Calculations on a neutral v(Cl) center (site 1 of 3) in orthorhombic TlMo2O2Cl7 (Pmmn) (24-atom cell) with DD-RSH-CAM yield a M_tot per cell of 3 μ_B and a largest atomic spin magnetic moment of 0.998 μ_B.
With PBEsol, we obtain for In substituting for Al (next to 6 Al, 3 Co, 2 Ni and 3 Rh) in RhCoNiAl3 (P3m1) (5.56% In) (remark: doubtful) a M_tot per cell of 3.245 μ_B.
With BEEF-vdW, we obtain for a N(O) center (site 3 of 4) in monoclinic YScTi2O7 (C2) (7.14% N) a M_tot per cell of 1 μ_B and a largest atomic spin magnetic moment of 0.538 μ_B.
Calculations on a Se(Cl) center (site 2 of 2) in tetragonal ordered AgCl0.75Br0.25 (I-42m) (1 in 12) with PBEsol (remark: doubtful) yield a M_tot per cell of 0.333 μ_B and a largest atomic spin magnetic moment of 0.083 μ_B.
With BLYP, we obtain for a Fe(W) center in scheelite CaWO4 (25% Fe) a M_tot per cell of 2 μ_B and a largest atomic spin magnetic moment of 1.291 μ_B.
With PBEsol, we obtain for Sb substituting for Co in CuCoSnS4 (Imma) (1 in 4) (remark: doubtful) a M_tot per cell of 0.301 μ_B and a largest atomic spin magnetic moment of 0.197 μ_B.
With TM, we obtain for a neutral v(Te) center (site 4 of 6) in trigonal ordered MoS0.5Te1.5 (P3m1) (36-atom cell) (remark: doubtful) a M_tot per cell of 0.125 μ_B and a largest atomic spin magnetic moment of 0.043 μ_B.
Calculations on a neutral Al vacancy (4-fold site) in InAl2B3N6 (Cm) (36-atom cell) with PBEsol (remark: doubtful: the moment doesn't fit the electron count, so bands are partly filled on this k-mesh) yield a M_tot per cell of 1.754 μ_B and a largest atomic spin magnetic moment of 0.284 μ_B.
With PBEsol, we obtain for a B(Ge) center in clinopyroxene MgGeO3 (C2/c) (12.5% B) a M_tot per cell of 1 μ_B and a largest atomic spin magnetic moment of 0.438 μ_B.
With r²SCAN, we obtain for N substituting for O in VOF (Pnma) (1 in 8) a M_tot per cell of 15 μ_B and a largest atomic spin magnetic moment of 1.692 μ_B.
Calculations on a Pb(Ag) center in tetragonal AgCu2MnSe4 (I-42m) (1 in 4) with HISS yield a M_tot per cell of 10.5 μ_B and a largest atomic spin magnetic moment of 4.065 μ_B.
With r²SCAN, we obtain for a Si(Al) center (site 1 of 5) in trigonal ScAl5N6 (P3m1) (1 in 20) a M_tot per cell of 1 μ_B and a largest atomic spin magnetic moment of 0.093 μ_B.
With r²SCAN+rVV10, we obtain for a Co(Pd) center in tetragonal Ba4PdP2 (I-42d) (1 in 4) (remark: doubtful: the moment doesn't fit the electron count, so bands are partly filled on this k-mesh) a M_tot per cell of 2.04 μ_B and a largest atomic spin magnetic moment of 2.046 μ_B.
With r²SCAN+D4, we obtain for a neutral v(Zn) center (site 1 of 4) in rhombohedral ordered ZnS0.75Te0.25 (R3m) (32-atom cell) (remark: doubtful) a M_tot per cell of 0.222 μ_B and a largest atomic spin magnetic moment of 0.048 μ_B.
With r²SCAN, we obtain for Pb substituting for In in In2HfSiO7 (Cm) (1 in 6) a M_tot per cell of 1 μ_B and a largest atomic spin magnetic moment of 0.252 μ_B.
With PBEsol, we obtain for a Pb(Ga) center (site 1 of 2) in monoclinic MnGa2S2Se2 (C2) (1 in 10) a M_tot per cell of 24 μ_B and a largest atomic spin magnetic moment of 4.127 μ_B.
Calculations on a neutral C(i) center in rhombohedral SnSi6C7 (R3) (28-atom cell) with PBEsol yield a M_tot per cell of 1.917 μ_B and a largest atomic spin magnetic moment of 0.266 μ_B.
Calculations on a Fe(Ga) center (site 3 of 4) in rhombohedral Ga4Al3P2As5 (R3m) (1 in 12) with r²SCAN+rVV10 yield a M_tot per cell of 5 μ_B and a largest atomic spin magnetic moment of 3.592 μ_B.
With r²SCAN+rVV10, we obtain for an Au(B) center in cubic BAs (1 in 27) (remark: doubtful) a M_tot per cell of 0.296 μ_B and a largest atomic spin magnetic moment of 0.031 μ_B.
With MS0, we obtain for a neutral Mg vacancy in Mg6NiO8 (Fm-3m) (30-atom cell) a M_tot per cell of 2 μ_B and a largest atomic spin magnetic moment of 0.332 μ_B.
With TM, we obtain for a neutral v(Ca) center in isokite (CaMgPO4F) (32-atom cell) a M_tot per cell of 1.999 μ_B and a largest atomic spin magnetic moment of 0.286 μ_B.
With r²SCAN, we obtain for an Ir(Ag) center in tetragonal AgInSe2 (1 in 8) (remark: doubtful: the moment doesn't fit the electron count, so bands are partly filled on this k-mesh) a M_tot per cell of 1.111 μ_B and a largest atomic spin magnetic moment of 0.608 μ_B.
With HSE06, we obtain for a Cu(Fe) center in rhombohedral Fe3Se4 (R-3) (1 in 12) a M_tot per cell of 27 μ_B and a largest atomic spin magnetic moment of 2.968 μ_B.
With r²SCAN, we obtain for a neutral v(O) center (6-fold site) in cubic Ca6PtO8 (Fm-3m) (30-atom cell) (remark: doubtful) a M_tot per cell of 0.211 μ_B and a largest atomic spin magnetic moment of 0.009 μ_B.